Computed values

Within r²SCAN+rVV10, a surface Ir atom (bonded to 9 Ir, and to O of the adsorbate; 1.2 Å below the adsorbate-free surface's top heavy atom) beside reacted MoOCl4 (split into Cl3MoO (on Ir and O) and Cl (on Ir)) on Ir(111), with a quarter layer of O in fcc hollows (2×2) (coverage 0.98 per nm²) (remark: other products may be lower) is found to have a d_min(Ir–Ir) of 2.68 Å, an upper end of the Ir–Ir bond-length range of 2.76 Å and a d(Ir–O_ads) of 2.06 Å.